compound, space group, case, theory, remark, result
reaction Ru(chd)* → Ru* + chd* on Ru(10-15), -, "chd: 1,3-cyclohexadiene", RPBE//rev-vdW-DF2, -, activation barrier from the adsorbed reactant 0.56 eV
LaPdHg, No. 189, r2SCAN structure, HSE06, -, mean Fermi velocity 4.94 ×10⁵ m/s
the gas-phase ligand exchange SiCl(CH3)3 + Si2H6 → SiHCl(CH3)2 + CH3SiH2SiH3, -, -, transition-state theory with Eckart tunneling on r²SCAN-D4//ωB97X-D3(BJ), not checked against measurements, "log10 of the rate constant in cm³ molecule⁻¹ s⁻¹ (100 °C, high-pressure limit) -52.8; log10 of the rate constant in cm³ molecule⁻¹ s⁻¹ (200 °C, high-pressure limit) -44.8; log10 of the rate constant in cm³ molecule⁻¹ s⁻¹ (300 °C, high-pressure limit) -39.6; log10 of the rate constant in cm³ molecule⁻¹ s⁻¹ (400 °C, high-pressure limit) -35.9"
pristine (010) facet of Pnma NiSi (smallest lattice constant b), -, "surface Si atom (bonded to 4 Ni, and to S of the adsorbate; level with the adsorbate-free surface's top heavy atom) beside reacted MeSH (split into CH3S (on Si) and H (on Si)), coverage 0.89 per nm²", r²SCAN on r²SCAN+rVV10 geometries, "the thin slab distorts; the surface is metastable, as it has a lower form; other products may be lower", "Bader charge of Si (ground state) 0.72 e; Bader charge of Si (with the core hole, counting its charge) -0.10 e"
added Ge atom in a-TaN, -, "relaxed from the largest voids, mean over sites", r2SCAN, a learned potential made the glass, Bader charge of Ge (at rest) -0.47 e; Bader volume of Ge (at rest) 18.5 Å³; magnetic moment of Ge (at rest) 0.0 μB; distance from Ge to its nearest atom (at rest) 2.42 Å
MgO, Fm-3m, "S on O's site, net spin 0 μB at charge +2 and 1 μB at charge +1", HISS, this method missed its lab check, transition level above valence band (+2/+1) 1.13 eV; transition level below conduction band (+2/+1) 6.68 eV
a single Mo adatom on Cu(111) with a quarter monolayer of Cl, -, -, r²SCAN+rVV10, "this method missed its lab check on metal adatoms; the adatom is metastable, as it's lower once it enters or rearranges the surface; functionals disagree on its spin; the added element's arrangement is assumed", adsorption energy from the free atom (negative if bound) -3.880 eV
"fluorinated α-Al2O3(1-102) (8.2 nm⁻² terminal F, 8.2 nm⁻² bridging F) with adsorbed H2O", -, "coverage 0.82 per nm², intact", r²SCAN+rVV10, "not checked against measurements; the surface is metastable, as it has a lower form; a bond of the surface opens", adsorption energy (negative if bound) -1.96 eV
S at the coincidence interface of Cu(111) with two sheets of graphene, -, "one solute atom per 0.66 nm², matched at 12:13 surface cells, rotated by 16.1°, graphene strained by -1.5% and -1.5%", rev-vdW-DF2, "the same calculation in r2SCAN missed its lab check; an idealized interface, with no sites tried inside the graphene", Rice-Wang change in the work of separation per solute atom (negative if embrittling) (solute on the Cu fracture surface) -0.57 eV
"H-covered Si(001)-2×1, strained by −1.5% in its plane", -, "neutral P atom on Si's site, 2.29 nm² cell", rev-vdW-DF2//r²SCAN+rVV10, r2SCAN+rVV10 missed its lab check, segregation energy from the ninth atomic layer to the top atomic layer (negative if favourable) 0.26 eV; segregation energy from the ninth atomic layer to the second atomic layer (negative if favourable) -0.01 eV; segregation energy from the ninth atomic layer to the third atomic layer (between the dimer rows) (negative if favourable) 0.25 eV; segregation energy from the ninth atomic layer to the third atomic layer (under a dimer row) (negative if favourable) -0.11 eV; segregation energy from the ninth atomic layer to the fourth atomic layer (between the dimer rows) (negative if favourable) 0.15 eV; segregation energy from the ninth atomic layer to the fourth atomic layer (under a dimer row) (negative if favourable) -0.08 eV
Pt(CH2CHCH2)(a) → Pt(a) + CH2CHCH2(a) on the Si-terminated PtSi(011) slab (bulk axes b < a < c), -, -, harmonic transition-state theory on rev-vdW-DF2, this method missed its lab check on barriers, "log10 of the forward rate constant in s⁻¹ (200 °C) 7.4; log10 of the forward rate constant in s⁻¹ (300 °C) 8.3; log10 of the forward rate constant in s⁻¹ (400 °C) 8.8; log10 of the backward rate constant in s⁻¹ (300 °C, per site at unit coverages) 11.8"
gaseous Si(NCO)3⁺, -, "singlet, cation of: tris(isocyanato)silicon", ωB97X-D3(BJ), -, Hirshfeld charge on the Si atom 0.86 e; Hirshfeld charge on each isocyanato ligand 0.05 e
gaseous TiCl(NH3), -, name: amminechlorotitanium, ωB97X-D3(BJ), a ground state's spin is unsure, Hirshfeld charge on the Ti atom 0.10 e; Hirshfeld charge on the Cl atom -0.36 e; Hirshfeld charge on the ammine ligand 0.26 e; Hirshfeld spin population on the Ti atom 2.84; Hirshfeld spin population on the Cl atom 0.05; Hirshfeld spin population on the ammine ligand 0.11
electron-induced heterolytic cleavage SnF2(NH2)2 → SnF(NH2)2⁺ + F⁻ in the gas phase, -, -, PBE0-D3(BJ)//ωB97X-D3(BJ), not checked against measurements, thermochemical threshold energy at 0 K 9.07 eV
W at the Σ3 (112)[1-10] symmetric tilt grain boundary in bcc Mo, -, "substituting on the most open Mo site, one solute atom per 0.73 nm²", r2SCAN, this method missed its lab check, segregation energy from a substitutional site in bulk Mo (negative if bound) 0.01 eV
rutile cell of 8 TiO2 formula units with 4 Ti replaced with Al and 2 O atoms removed, -, "lowest arrangement found, stress-free, space group P1, the ideal rutile cell's axes a ≤ b", LDA, the same calculation in PBEsol on the r2SCAN+rVV10 structure missed its lab check; the rutile cell is probably only metastable, optical permittivity along a 4.76; optical permittivity along b 4.76; optical permittivity along c 5.17